DFT results

We ran HSE06@PBE on orthorhombic KLaZr2O6 (space group Amm2, orthorhombic) and found that its theoretical minimum direct band gap is 5.605 eV.
When tetragonal ordered AlAs0.25Sb0.75 (space group I-42m, tetragonal) (biaxial ε∥ = +1.2%, (001) plane) is calculated with PBE0@PBE, the theoretical minimum direct band gap is 2.103 eV.
When tetragonal ordered HgTe0.5S0.5 (space group P4/mmm, tetragonal) is calculated with DFT (PBE), the electronic density of states near the Fermi level (within about 0.2 eV) is 0.502 states/eV per atom and the mean Fermi velocity ⟨vF⟩ is 6.276 10⁵ m/s.
When monoclinic Zr3GeO8 (space group Cm, monoclinic) is calculated with HSEsol, the theoretical band gap is 5.30 eV.